{"formula": "BiIn2Te4", "sg": "P4/nnc, #126", "case": "T = 600 K", "xc": "r2SCAN+rVV10", "κ_L ∥ a (within one 100 nm grain) [W/m-K]": 0.43, "phonon thermal conductivity in the b direction inside one 100 nm grain [W/m-K]": 0.43, "κ_L ∥ c (within one 100 nm grain) [W/m-K]": 0.81}